{"formula": "Pt3Se4Te2", "sg": "#156", "case": "isolated sheet, 1L nanosheet", "xc": "PBE+D3(BJ)", "density of states within about 0.2 eV of the Fermi level [states/eV per atom]": 0.268}
{"formula": "ClNZr", "sg": "#166", "case": "neutral Cl self-interstitial (Cl_i), 24 atoms per supercell", "xc": "PBE+D3(BJ)", "remark": "doubtful", "net spin moment of the cell [μB]": 0.500, "largest spin moment on one atom [μB]": 0.180}
{"formula": "CdCl6Ti", "sg": "#5", "case": "isolated sheet, 1L nanosheet", "xc": "LAK", "electron affinity [eV]": 5.82}
{"formula": "AlN", "case": "Si substituting for Al (Si_Al) in a sheet, sublattice concentration 1/16", "xc": "WC", "remark": "doubtful: the k-mesh, or the interpolation on it, may be too coarse", "net spin moment of the cell [μB]": 0.491, "largest spin moment on one atom [μB]": 0.027}
{"formula": "ordered Si2.5Ge0.5N4", "sg": "#9", "case": "B substituting for Si (B_Si) (site 2 of 5), sublattice concentration 1/10", "xc": "r2SCAN meta-GGA", "net spin moment of the cell [μB]": 1, "largest spin moment on one atom [μB]": 0.354}
{"formula": "MnZn", "sg": "#221", "case": "(110) facet, thickness t = 8.3 Å", "xc": "DFT (PBE)", "remark": "doubtful: it includes the strain energy of another functional's geometry", "surface energy [J/m2]": 1.52}
{"formula": "Se4SnTi", "sg": "#12", "xc": "rev-vdW-DF2", "density of states within about 0.2 eV of the Fermi level [states/eV per atom]": 0.379, "shear modulus (Hill average) [GPa]": 15.94, "Young's modulus (Hill average) [GPa]": 41.52}
{"formula": "AlHf2N6Zr3", "sg": "#5", "xc": "r2SCAN meta-GGA", "density of states within about 0.4 eV of the Fermi level [states/eV per atom]": 0.218}
{"formula": "Al4SiO8", "sg": "C2/m", "case": "neutral O vacancy (next to 4 Al), 26-atom cell", "lab value": "undoped Al4SiO8 (mullite, Pbam): band gap 7.7 eV (single crystal, electron energy loss)", "xc": "LAK", "calculated widest gap near the Fermi level [eV]": 4.186, "calculated gap between filled and empty levels [eV]": 4.186}
{"formula": "ordered GaAs0.5P0.5", "sg": "#115", "case": "neutral P on the As site (P_As), relative to the pure elements, supercell of 32 atoms", "xc": "DFT (PBE)", "formation energy [eV]": -0.17}
{"formula": "HfZrSe4", "sg": "C2/m", "case": "sheet, 2 layers", "xc": "PBE+D3(BJ)", "electron affinity [eV]": 5.15}
{"formula": "MgCd3S2Te2", "sg": "R3m", "xc": "DFT (PBE)", "remark": "doubtful: the gap is so narrow that the bands may be inverted", "hole mass (harmonic mean over directions) [m_e]": 0.228}